We ran r2SCAN+rVV10 on CoCp2 adsorbed on bare bixbyite In2O3(111) (coverage 0.56 × 10¹⁴ cm⁻², molecular state) (remark: a self-trapped state could be lower; the gap nearly closes, so it's sensitive to the cell and method) and found that its shortest nonbonded distance from adsorbate H to surface O is 1.89 Å, its largest change in Co-C bond length on adsorption is -0.096 Å, its largest change in C-C bond length on adsorption is 0.023 Å and its largest change in C-H bond length on adsorption is 0.017 Å.

When acetylacetone (enol) adsorbed on α-cristobalite SiO2(101) with 4.9 OCH3 per nm² (coverage 0.61 per nm², intact) is calculated with r2SCAN+rVV10 (remark: distant slab atoms move, so it may depend on the cell's size), the shortest nonbonded distance from adsorbate H to surface O is 2.38 Å.